First-principles data

LuBiAl2O6 in R3, -1.2% isotropic strain within the (0001) plane by HSE06@PBE -> theoretical band gap 4.3 eV